DFT results

Crystal; Space group; Functional; Result
MnLiF5; I-4; r2SCAN+U; "largest atom-resolved magnetic moment 2.44 μ_B; volume magnetization μ0M 0.00 T; ferromagnetic stabilization energy relative to the lowest competing magnetic order -9 meV per magnetic atom"
GdHSe; P-6m2; GGA-PBE; average volume per atom 17.3 Å³ per atom
Al2MgTe4; R-3m; HSEsol; ΔEf -0.67 eV atom⁻¹
MnYAs2; P2_1/m; r²SCAN; total magnetic moment per atom 0.00 Bohr magnetons per atom
half-Heusler LuPtSb; F-43m; GGA-PBE; average volume per atom 23.4 Å³ per atom
Y8Ge3I8; R-3m; GGA-PBE; average volume per atom 36.9 Å³ per atom
AuCa2N; Cmcm; HSE; calculated energy gap 0.00 eV
ReVCl6; Pmn2_1; r2SCAN+U; average volume per atom 26.1 Å³ per atom
NiBaP2; Pmma; r²SCAN; "crystal density 4.47 g/cm^3; energy above the lowest-energy combination of other phases 62 meV/atom; cohesive energy (E_coh) 4.24 eV atom⁻¹"
Rb3NiO2(O2)2; C2/c; r2SCAN+U; ΔEf -1.07 eV atom⁻¹
ZnRh3LaSi; P-6m2; r²SCAN; average volume per atom 16.9 Å³ per atom
PdCrAs; P4/nmm; GGA-PBE; "crystal density 8.20 g/cm^3; energy above the lowest-energy combination of other phases 125 meV/atom; cohesive energy (E_coh) 3.73 eV atom⁻¹; total DOS at the Fermi energy 0.17 per eV per atom"